DFT results

| Crystal | Symmetry | Method | Number of electrons in occupied 3p states per S atom | Normalized first moment of the occupied S 3p projected density of states about the VBM [eV] | Number of electrons in occupied 5p states per I atom | Normalized first moment of the occupied I 5p projected density of states about the VBM [eV] | Number of electrons in occupied 2p states per O atom | Normalized first moment of the occupied O 2p projected density of states about the VBM [eV] |
|---|---|---|---|---|---|---|---|---|
| SI2O6 | C2/c, no. 15 | r2SCAN+rVV10 | 1.2 | -6.63 | 3.3 | -3.17 | 4.8 | -3.48 |